At the DFT (r2SCAN) level, Ni7 P2 Sb1 (space group #139) shows a reflectivity (450 nm) of 45 %, a reflectivity (550 nm) of 51 %, a reflectivity (633 nm) of 54 % and a reflectivity (650 nm) of 54 %.
According to DFT (r2SCAN), NbVGa2 (space group P4/mmm) has a reflectivity (450 nm) of 44 %, a reflectivity (550 nm) of 51 %, a reflectivity (633 nm) of 61 % and a reflectivity (650 nm) of 62 %.
According to r2SCAN+rVV10, Pd3 Te4 (space group #166) has a reflectivity (450 nm) of 67 %, a reflectivity (550 nm) of 72 %, a reflectivity (633 nm) of 75 % and a reflectivity (650 nm) of 76 %.
According to DFT (r2SCAN), Au1 Mo4 V5 (space group #123) has a reflectivity (450 nm) of 56 %, a reflectivity (550 nm) of 60 %, a reflectivity (633 nm) of 61 % and a reflectivity (650 nm) of 62 %.
At the DFT (r2SCAN) level, Sc4Ag3In2 (space group C2/m) shows a reflectivity (450 nm) of 47 %, a reflectivity (550 nm) of 51 %, a reflectivity (633 nm) of 52 % and a reflectivity (650 nm) of 52 %.
At the DFT (r2SCAN) level, Cr1 Rh1 Ta6 (space group #139) shows a reflectivity (450 nm) of 54 %, a reflectivity (550 nm) of 58 %, a reflectivity (633 nm) of 63 % and a reflectivity (650 nm) of 63 %.
According to DFT (r2SCAN), Al2 Zn1 Zr2 (space group #12) has a reflectivity (450 nm) of 44 %, a reflectivity (550 nm) of 47 %, a reflectivity (633 nm) of 50 % and a reflectivity (650 nm) of 51 %.
According to r2SCAN+rVV10, Ag1 In2 Te4 (space group #82) has a reflectivity (450 nm) of 32 %, a reflectivity (550 nm) of 32 %, a reflectivity (633 nm) of 24 % and a reflectivity (650 nm) of 23 %.